First-principles data

We ran ωB97X-D3(BJ) on gaseous VBr3⁺ (doublet, cation of: vanadium tribromide) and found that its r(V-Br) (center to ligand) is 2.193 Å and its Br-V-Br bond angle is 119 deg.